Compound, System, Method, Remark, "log10 uptake-rate ratio, Cu(111) over SiO2, at 150 °C (lower bound)", "log10 uptake-rate ratio, Cu(111) over SiO2, at 250 °C (lower bound)", "log10 uptake-rate ratio, Cu(111) over SiO2, at 350 °C (lower bound)", Upper limit of log10 of the uptake rate on Cu(111) over that on SiO2 at 150 °C, Upper limit of log10 of the uptake rate on Cu(111) over that on SiO2 at 250 °C, Upper limit of log10 of the uptake rate on Cu(111) over that on SiO2 at 350 °C
clean Cu(111) compared with amorphous SiO2 with an OH density of 4.1 nm⁻², "initial uptake of HfCl4 after the inhibitor trimethoxy(propyl)silane (100 Pa; a layer with a one-molecule gap in each cell wherever it stays), partial pressure of the precursor: 10 Pa", transition-state theory on r2SCAN+rVV10 (no better than guessing on published processes), "this method missed its lab check on sticking probabilities; first steps on ideal surfaces, not a film's selectivity; one patch of a glass that a learned potential made; the limits are for a further step that takes 1 s or no time; the slab has a lower form; this approach missed its lab check on selectivity", -3.0, -5.5, -7.1, 0.0, 0.0, 0.0